First-principles data

Formula & Space group & Case & Functional & Mean distance from Se to its nearest neighbour [Å] \\
\hline
Ba2La2Cu2Se3S3 & P-1 & 2 + 2 superlattice & DFT-HSE06 & 2.662 \\